Simulation summary

| Compound | Symmetry | Case | Method | Remark | Result |
|---|---|---|---|---|---|
| BaSr2Ca3 | P4/mmm | +1% biaxial strain in the (100) plane | r2SCAN+D3(BJ) | - | density of states within about 0.2 eV of the Fermi energy 1.440 states/eV per atom; strain energy 0.184 meV/atom; average of the two in-plane principal stresses (tension taken as positive) 0.003 GPa |
| EuCu2Al3 | P6/mmm | - | PBEsol+U | doubtful | density of states within about 0.2 eV of the Fermi energy 0.295 states/eV per atom |
| Co4Ag3 | R-3m | +1.5% uniaxial strain along [11-20] | BEEF-vdW | - | density of states within about 0.2 eV of the Fermi energy 0.654 states/eV per atom; spin polarisation near the Fermi level -55.94 %; largest atomic spin magnetic moment 1.750 Bohr magnetons |
| Hf5ZrC2P2 | Amm2 | +3% biaxial strain in the (100) plane, other dimensions held | HSE | - | density of states within about 0.2 eV of the Fermi energy 0.317 states/eV per atom; strain energy 34.46 meV/atom; average of the two in-plane principal stresses (tension taken as positive) 10.75 GPa |
| TaWN2 | P-6m2 | -3.6% biaxial strain in the (0001) plane | GGA-PBEsol | - | density of states within about 0.2 eV of the Fermi energy 0.361 states/eV per atom; avg. Fermi velocity vF 6.370 10⁵ m/s; strain energy 70.85 meV/atom; average of the two in-plane principal stresses (tension taken as positive) -32.31 GPa |
| CaYCu2Ga | Imm2 | - | GGA-PBEsol | - | density of states within about 0.2 eV of the Fermi energy 0.504 states/eV per atom; Hill shear modulus 33.06 GPa; polycrystalline Young's modulus (Hill) 86.09 GPa; Poisson's ratio from the Hill-averaged bulk and shear moduli 0.302; speed of sound (longitudinal, polycrystalline) 4.561 km s⁻¹; S-wave velocity of the polycrystalline material 2.428 km s⁻¹ |
| HgCoS2 | P6_3/mmc | - | MS2 | - | density of states within about 0.2 eV of the Fermi energy 0.562 states/eV per atom |
| Mg2Pd2Ga3 | C2/m | on the lattice of Mg2Ni2Ga3 | r²SCAN | - | density of states within about 0.2 eV of the Fermi energy 0.299 states/eV per atom |
| ScZrP2 | R-3m | +2.4% uniaxial strain along [0001], other dimensions held | GGA-PBEsol | - | density of states within about 0.2 eV of the Fermi energy 0.391 states/eV per atom; avg. Fermi velocity vF 6.099 10⁵ m/s; strain energy 5.809 meV/atom; uniaxial stress (tension positive) 4.383 GPa |
| NbV2Ge6 | C222 | -1.5% biaxial strain in the (010) plane | optB88-vdW | - | density of states within about 0.2 eV of the Fermi energy 0.541 states/eV per atom |
| AuCu3-type PuPt3 | - | - | r2SCAN+SOC | doubtful | density of states within about 0.2 eV of the Fermi energy 0.890 states/eV per atom; largest atomic spin magnetic moment 4.296 Bohr magnetons |
| Ti2MnRu3 | P4/mmm | on the lattice of V2MnRu3 | WC | - | density of states within about 0.2 eV of the Fermi energy 0.747 states/eV per atom; spin polarisation near the Fermi level 66.19 %; largest atomic spin magnetic moment 2.820 Bohr magnetons |
| Ca4Pt4AlCd | Pmmm | - | AM05 | doubtful | density of states within about 0.2 eV of the Fermi energy 0.354 states/eV per atom |
| CrPt6P | P4/mmm | - | r²SCAN | - | density of states within about 0.2 eV of the Fermi energy 0.945 states/eV per atom; spin polarisation near the Fermi level 34.03 %; largest atomic spin magnetic moment 3.461 Bohr magnetons |
| MgTaRu2 | P4/mmm | - | optPBE-vdW | - | density of states within about 0.2 eV of the Fermi energy 0.559 states/eV per atom; avg. Fermi velocity vF 4.673 10⁵ m/s |
| FeIn4 | Im-3m | - | MS0 | - | density of states within about 0.2 eV of the Fermi energy 0.481 states/eV per atom |